Calculated properties

crystal; symmetry; theory; G [GPa]; Young's modulus (Y) [GPa]
Ti2Ge; I4/mcm; r²SCAN+rVV10; 102; 247
ThGe; Pnma; r²SCAN; 38; 100